Within r2SCAN meta-GGA, Ag2Al2Se3Te in C2 is found to have a unit-cell parameter a of 12.64 Å, a lattice constant b of 6.038 Å, a unit-cell parameter c of 6.158 Å and a conventional unit cell angle β of 117.6 deg. Zr5Ru4Cu in P4/mmm was studied in HSE06 hybrid DFT, where its electronic DOS in a window of about ±0.2 eV centered on the Fermi energy equals 0.338 states/eV per atom. The (100) surface of Hg3Zn2Te5 in Imm2 (8.9 Å film) was studied in HSE06 hybrid DFT, where its computed band gap equals 1.68 eV. A neutral Hf vacancy (next to 2 Hf, 4 In and 8 Zn) in Hf2Zn3In in Fmmm (36-atom cell, from the pure elements) was studied in N12 (remark: doubtful: it includes the strain energy of another functional's geometry), where its formation energy E_f equals 2.21 eV. A (110)-oriented surface of AuPb3 in I-42m (film 8.5 angstroms in thickness) was studied in HSE12s, where its E_vac − EF equals 3.68 eV. A (001)-oriented surface of RuIr3Co in C2/m (film 10.1 angstroms in thickness) was studied in DFT (PBEsol), where its net magnetization equals 0.25 μB/atom. The (101) surface of Nb4MoGe3 in I4/mcm (9.0 Å film) was studied in r2SCAN meta-GGA, where its avg. NN distance rNN equals 2.621 Å, its geometric slab thickness excluding atomic radii equals 7.559 Å and its shortest nearest-neighbor distance equals 2.499 Å. BaSrTi2Sn4O12 in I4mm was studied in r2SCAN meta-GGA, where its reciprocal of the direction-averaged inverse hole effective mass equals 0.917 mₑ. Within r2SCAN+D3(BJ), ordered Sn0.625Ge0.375P in Cm is found to have an enthalpy of formation of 0.05 eV per atom. The neutral Ta vacancy (11-fold site) in TaRuB in Pmma (36 atoms per supercell, pure elements as reference) was studied in r2SCAN meta-GGA, where its formation energy E_f equals 3.49 eV. Within HSE06 hybrid DFT, Sr4Cu4SOSe2F4 in I4mm is found to have a computed band gap of 1.98 eV. Substitutional B on the Zn site in Zn3Ga2Se6 in R3 (substitution level 1/9) was studied in PET-OMAD-S (machine-learned potential), where its ΔE_sub equals 2.05 eV. Within DFT (PBEsol), Ag3Zn3Al in P6_3/m is found to have an average volume per atom of 15.2 Å³ per atom. Within DFT (PBEsol), a neutral Pt-on-Ru antisite defect in Ru2CoPtAl4 in Cmmm (32-atom host supercell) is found to have an electronic DOS in a window of about ±0.4 eV centered on the Fermi energy of 0.325 states/eV per atom, a DOS spin polarization near EF of 2.01 %, a net magnetic moment of the simulation cell (spin only) of 1.03 μ_B and a maximum local spin moment of 0.373 μ_B. The neutral Ni vacancy in Ni2Sn3 in P6_3/mmc (30-atom host supercell) was studied in r2SCAN+SOC, where its electronic DOS in a window of about ±0.4 eV centered on the Fermi energy equals 0.348 states/eV per atom. A neutral Co vacancy (site 2 of 3) in La2Co3RuGe4 in P-4m2 (30-atom cell) was studied in DFT (PBEsol), where its electronic DOS in a window of about ±0.4 eV centered on the Fermi energy equals 0.693 states/eV per atom, its DOS spin polarization near EF equals 3.52 % and its maximum local spin moment equals 0.288 μ_B. A freestanding sheet of InGa2Te3 in Cm (2L) was studied in r2SCAN+rVV10, where its cleavage energy Ecl equals 0.26 J m⁻². A (110)-oriented slab of SrMnZrN3 (roughly 9 angstroms thick, using the ordered phase's crystallographic axes, outermost strontium atoms replaced by barium) was studied in HSE06 hybrid DFT, where its computed band gap equals 0.95 eV. Within DFT (PBEsol), the (001) surface of PdNi4Cu4 in I4/mmm (3.5 Å film) is found to have an E_vac − EF of 5.03 eV. Within HSE06 hybrid DFT, Ti4Fe2As3 in Amm2 (remark: doubtful: it includes the strain energy of another functional's geometry) is found to have an enthalpy of formation of -0.75 eV per atom. Within MS0, the neutral O vacancy (next to 1 Cd, 3 Mg and 2 Zn) in Mg2CdZnO4 in P4/mmm (32 atoms per supercell, pure elements as reference) (remark: doubtful: it includes the strain energy of another functional's geometry) is found to have a formation energy E_f of 4.41 eV. Within HSE06 hybrid DFT, substitutional Cl on the O site in a sheet of NiO2 (substitution level 1/24) (remark: doubtful) is found to have a CBM depth below vacuum of 6.78 eV. SrPb2B3P3O15 in C2 was studied in r2SCAN meta-GGA (remark: doubtful), where its reciprocal of the direction-averaged inverse hole effective mass equals 1.931 mₑ. Neutral B at an interstitial site in Y8GeAs4S3 in R-3m (32 atoms per supercell, pure elements as reference) was studied in DFT-LDA (remark: doubtful: it includes the strain energy of another functional's geometry), where its formation energy E_f equals 2.25 eV.